Calculated properties

We ran r²SCAN on tetragonal Ni2RhZn [No. 139] and found that its colour CIELAB (L*) is 86, its colour CIELAB (a*) is -2, its colour CIELAB (b*) is 5 and its colour CIELAB (C*) is 6.
When tetragonal AgGa5Sn [No. 123] is calculated with r²SCAN, the colour CIELAB (L*) is 93, the colour CIELAB (a*) is 1, the colour CIELAB (b*) is 0.00 and the colour CIELAB (C*) is 1.
We ran r²SCAN on tetragonal Mg2Pt9Zn [No. 123] and found that its colour CIELAB (L*) is 85, its colour CIELAB (a*) is -4, its colour CIELAB (b*) is 0.00 and its colour CIELAB (C*) is 4.
We ran r²SCAN on orthorhombic Co2Ni [No. 63] and found that its colour CIELAB (L*) is 87, its colour CIELAB (a*) is -1, its colour CIELAB (b*) is 0.00 and its colour CIELAB (C*) is 1.
When monoclinic La6P2TeSe3 [No. 12] is calculated with r²SCAN+rVV10, the colour CIELAB (L*) is 46, the colour CIELAB (a*) is -7, the colour CIELAB (b*) is -17 and the colour CIELAB (C*) is 19.
We ran r²SCAN on Ni5RuPt4 [P4/mmm] and found that its colour CIELAB (L*) is 88, its colour CIELAB (a*) is 1, its colour CIELAB (b*) is 3 and its colour CIELAB (C*) is 3.
When Pd3Cu2Ga4 [C2/m] is calculated with r²SCAN, the colour CIELAB (L*) is 81, the colour CIELAB (a*) is 4, the colour CIELAB (b*) is 8 and the colour CIELAB (C*) is 9.
When LaRhPdSn [P-3m1] is calculated with r²SCAN, the colour CIELAB (L*) is 73, the colour CIELAB (a*) is 1, the colour CIELAB (b*) is 2 and the colour CIELAB (C*) is 2.
When orthorhombic Sc3Ni3Zn [No. 63] is calculated with r²SCAN, the colour CIELAB (L*) is 77, the colour CIELAB (a*) is 1, the colour CIELAB (b*) is 1 and the colour CIELAB (C*) is 1.
We ran r²SCAN on monoclinic Sc2AuZn2 [No. 8] and found that its colour CIELAB (L*) is 78, its colour CIELAB (a*) is 3, its colour CIELAB (b*) is 6 and its colour CIELAB (C*) is 7.
We ran r²SCAN on rhombohedral Rh3Cu5 [No. 166] and found that its colour CIELAB (L*) is 87, its colour CIELAB (a*) is -1, its colour CIELAB (b*) is 4 and its colour CIELAB (C*) is 4.
When orthorhombic La6YMg5 [No. 65] is calculated with r²SCAN, the colour CIELAB (L*) is 81, the colour CIELAB (a*) is 4, the colour CIELAB (b*) is 2 and the colour CIELAB (C*) is 4.
When tetragonal Hf2NbRu5B2 [No. 127] is calculated with r²SCAN, the colour CIELAB (L*) is 79, the colour CIELAB (a*) is 0.00, the colour CIELAB (b*) is 0.00 and the colour CIELAB (C*) is 0.00.
We ran r²SCAN on cubic Zr5Re24 [No. 217] and found that its colour CIELAB (L*) is 82, its colour CIELAB (a*) is 0.00, its colour CIELAB (b*) is 2 and its colour CIELAB (C*) is 2.
When orthorhombic Mn2SiB2 [No. 65] is calculated with r²SCAN, the colour CIELAB (L*) is 76, the colour CIELAB (a*) is -1, the colour CIELAB (b*) is 6 and the colour CIELAB (C*) is 6.
We ran r²SCAN on Sr2Cu3Zn2 [C2/m] and found that its colour CIELAB (L*) is 81, its colour CIELAB (a*) is 1, its colour CIELAB (b*) is 12 and its colour CIELAB (C*) is 12.
We ran r²SCAN on hexagonal PdNb4Se8 [No. 194] and found that its colour CIELAB (L*) is 67, its colour CIELAB (a*) is -3, its colour CIELAB (b*) is -6 and its colour CIELAB (C*) is 7.
We ran r²SCAN on monoclinic Au8GaGe2 [No. 10] and found that its colour CIELAB (L*) is 88, its colour CIELAB (a*) is 0.00, its colour CIELAB (b*) is 6 and its colour CIELAB (C*) is 6.
We ran r²SCAN on orthorhombic Ba2PtSn3 [No. 69] and found that its colour CIELAB (L*) is 71, its colour CIELAB (a*) is -3, its colour CIELAB (b*) is 4 and its colour CIELAB (C*) is 5.
We ran r²SCAN on Sc2ZnAl3 [P63/mmc] and found that its colour CIELAB (L*) is 79, its colour CIELAB (a*) is 1, its colour CIELAB (b*) is 1 and its colour CIELAB (C*) is 1.
When trigonal TaVGaC [No. 164] is calculated with r²SCAN, the colour CIELAB (L*) is 75, the colour CIELAB (a*) is 2, the colour CIELAB (b*) is -1 and the colour CIELAB (C*) is 3.
When triclinic CdBiSb [No. 1] is calculated with r²SCAN+rVV10, the colour CIELAB (L*) is 88, the colour CIELAB (a*) is 1, the colour CIELAB (b*) is -1 and the colour CIELAB (C*) is 2.
We ran r²SCAN on tetragonal La2TiRh3As4 [No. 115] and found that its colour CIELAB (L*) is 73, its colour CIELAB (a*) is 3, its colour CIELAB (b*) is 5 and its colour CIELAB (C*) is 6.
We ran r²SCAN on tetragonal Mg4PtZn3 [No. 123] and found that its colour CIELAB (L*) is 93, its colour CIELAB (a*) is 1, its colour CIELAB (b*) is 2 and its colour CIELAB (C*) is 2.